Within r2SCAN meta-GGA, Cu$_{2}$ScCaGe$_{2}$ in P-3m1, no. 164 is found to have an average volume per atom of 18.2 Å³ per atom.
Within r²SCAN+rVV10, C$_{28}$H$_{24}$HgN$_{2}$O$_{2}$S$_{2}$ in P-1, no. 2 is found to have an electron effective mass in a direction tilted 19 degrees from the perpendicular to the ab plane of 14 m_0, an electron mass 21° off the a-axis of 21 m_0 and an effective electron mass along a direction 7° from [010] of 42 m_0.